Simulation summary

crystal & space group & system & theory & result \\
\hline
Al2InGaO6 & R3 & - & SevenNet-l3i5 (machine-learned potential) & Hill shear modulus 91.91 GPa; VRH Young's modulus 238.5 GPa; elastic stiffness c11 355.8 GPa; elastic stiffness c12 161.9 GPa; elastic stiffness c13 106.7 GPa; elastic stiffness c33 315.1 GPa \\
Pt2CoIrSi4 & Pm & - & PET-OMat-S (machine-learned potential) & lowest q = 0 optical phonon frequency ν_opt (minus sign if imaginary) 72.85 cm⁻¹ \\
ordered CdS0.25Se0.75 & Cm & - & RPBE & effective mass of electrons 0.09 m0 \\
aluminum arsenide (AlAs) & - & (001) biaxial strain, ε = -1% & PBE+D3 & lowest q = 0 optical phonon frequency ν_opt (minus sign if imaginary) 362.0 cm⁻¹ \\